compound  system  method  remark  result
H2 adsorbed on Si0.5Ge0.5(100)-(2×1), with one Cl on each dimer atom  coverage 0.82 per nm², intact  r2SCAN+rVV10  one random arrangement of the alloy  shortest nonbonded H···Cl distance between adsorbate H and surface Cl 3.24 Å; largest-magnitude change in H-H bond length on adsorption (signed) 0.002 Å
CF4/hydroxylated m-HfO2(-111), OH density 2.3 nm⁻² terminal and 2.3 nm⁻² bridging  molecular adsorption, coverage 0.76 nm⁻²  r2SCAN+rVV10  -  shortest bond length between an F atom of the adsorbate and an Hf atom of the surface 2.60 Å; maximum change in C–F bond length upon adsorption 0.023 Å
bcc W(110) / 3 atomic planes of N-terminated rock-salt TiN(111) / fcc Cu(111) junction  layers given from bottom to top, coincidence supercell of 10:9:12 surface cells, strain ≤ 2.2%, close-packed directions rotated by 0° then 29° from one crystal to the next  PBEsol + Landauer transport  the same calculation in r2SCAN missed its lab check on sharp joins of pure metals; an idealized interface  area-normalized resistance 6.25 fΩ m²; 1 − T̄ for electrons incident from the lower W (T̄ = mean transmission probability) 84.9 %; mean reflection coefficient for electrons arriving from the top Cu layer 87.6 %; ballistic Landauer conductance per unit area 0.1379 ×10¹⁵ S/m²
Bi_i in amorphous Al2O3  charge q = +3, EF − E_VBM = Eg/2, mean of the per-cell minimum-energy sites  r2SCAN+rVV10 on r2SCAN geometries  not checked against measurements; a learned potential made the glass; the glass settled further in some cells  solution energy with bulk bismuth as the reference state 3.27 eV; solution energy with a gas-phase Bi atom as reference 0.72 eV
amorphous CaMgSi2O6  reaction Mg-O + H2O → Mg-OH + H-O of one molecule with one Mg-O bond, at one 1.91 Å bond picked as typical, with the attacked Mg bonded to 4 O, and the leaving O to 1 Si, 1 Mg and 1 Ca at angles of 98° and 142° to the bond  PBE0-D3(BJ) on r2SCAN+rVV10 geometries  barely checked against measurements; a learned potential made the glass; other bonds change too; probably about 0.2 eV too low, to judge by coupled cluster on molecules; the search is unsure in glasses with a metal; includes the molecule's move from another atom, where it may react more easily; the attacked bond doesn't fully break  transition-state energy above the molecule's lowest state beside the bond 1.14 eV
isolated slab with 5 metal-atom layers built from bulk non-polar Pbcn ZrO2 in the (111) orientation  HF adsorbed on both surfaces at 1 per 48 Å² each, indexed to lattice parameters 5.0, 5.6 and 5.2 Å  LDA on r2SCAN+rVV10 geometries  not checked against measurements; the Pbcn crystal isn't quite a minimum; it may have no barrier to the lower form; only metastable  surface formation energy (mean of both faces, relative to the crystal and free HF at 0 K) 0.59 J m-2; formation energy relative to monoclinic P21/c bulk and gas-phase HF at 0 K 376.4 meV per cation; total-energy change on adsorption per HF added to the pristine slab (negative if stabilizing) -2.592 eV
MgCl2 surface with (10-14) orientation  reaction Mg(TMEDA)* + 2 Cl* → Mg vacancy + MgCl2(TMEDA)(g) (TMEDA = tetramethylethylenediamine) at a top Mg atom (originally bonded to 5 Cl), A = 1.56 nm² per surface cell  r2SCAN+rVV10  not checked against measurements  E_des of the etch product 2.61 eV
Pt adatom on free-standing h-BN monolayer with one 90°-rotated bond (Stone-Wales defect)  at the saddle point for penetration through the sheet  r2SCAN+rVV10  the atom heals the defect  h above the central plane of the sheet 0.31 Å; electrons lost by Pt according to Bader charge analysis -1.05 e; site-projected moment of Pt (Hirshfeld scheme) 0.00 μB; total magnetisation 0 μB; minimum Pt–B distance 1.89 Å; energy penalty for distorting the sheet 5.81 eV